DFT results

Ca7Al4Ge6 (space group Amm2) | r2SCAN | shear modulus: 38 GPa | Young's modulus: 91 GPa
WRhYO6 (space group Pna2_1) | r2SCAN | volume: 11.7 Å³ per atom
Ba2Sb2O5 (space group P2_1/m) | HSE06 | calculated band gap: 3.20 eV
Cu2ZrGe2 (space group I4/mmm) | r2SCAN | volume: 15.4 Å³ per atom